DFT results

Compound	Space group	System	Functional	Remark	Result
pyrite-type SiP2	-	-	LDA	-	density of states within about 0.4 eV of the Fermi level 0.129 states/eV per atom
C3 Si3 Ta5 Ti1	Cm	-2.25% biaxial strain in the (001) plane	r²SCAN	-	density of states within about 0.4 eV of the Fermi level 0.378 states/eV per atom
In6GaSb7	R3m	-0.8% biaxial strain in the (0001) plane	GGA-PBE	doubtful	density of states within about 0.4 eV of the Fermi level 0.055 states/eV per atom
iron nickel boride FeNi3B3	Cc	+0.8% biaxial strain in the (001) plane	GGA-PBE	-	density of states within about 0.4 eV of the Fermi level 0.587 states/eV per atom; spin polarisation near the Fermi level -18.45 %; largest spin moment on one atom 1.254 μB; energy relative to the unstrained cell 1.450 meV/atom; mean in-plane stress, positive in tension 3.409 GPa
titanium molybdenum sulfide Ti3MoS8	P-6m2	-	GFN1-xTB (tight binding)	doubtful: it relaxed to a cell whose proportions differ from the given one's by over 8%	density of states within about 0.4 eV of the Fermi level 0.521 states/eV per atom
strontium zinc iridium oxide Sr3ZnIrO6	R-3c	-	GGA-PBEsol	doubtful	density of states within about 0.4 eV of the Fermi level 0.347 states/eV per atom; spin polarisation near the Fermi level -40.97 %
TaNbW2S8	P-6m2	on the lattice of TaNbW2Se8	LDA	doubtful	density of states within about 0.4 eV of the Fermi level 0.348 states/eV per atom
hafnium niobium molybdenum nitride HfNb2Mo3N6	P3m1	+1.5% uniaxial strain along [1-100]	GGA-PBEsol	-	density of states within about 0.4 eV of the Fermi level 0.382 states/eV per atom; energy relative to the unstrained cell 2.835 meV/atom; uniaxial stress, positive in tension 6.077 GPa